{"formula": "PbSi8C", "sg": "R3m, #160", "xc": "PET-OMat-S (machine-learned potential)", "lowest optical phonon frequency at Γ (imaginary shown as negative) [cm-1]": 24.51}
{"formula": "ZrHf2N", "sg": "P4/nmm, #129", "xc": "hybrid DFT (HSE06)", "lowest optical phonon frequency at Γ (imaginary shown as negative) [cm-1]": 68.15}